Calculated properties

DFT (r2SCAN) run on Si: silicon with 1 As, 2 N and 1 H added, in charge state +1, structure e99c95 finished: energy from the start = -0.87 eV
DFT (r2SCAN) run on HfO2: polar orthorhombic HfO2 with 1 N and 3 H added, and 1 O removed, in charge state −1, structure 1bbda4 finished: energy from the start = -0.45 eV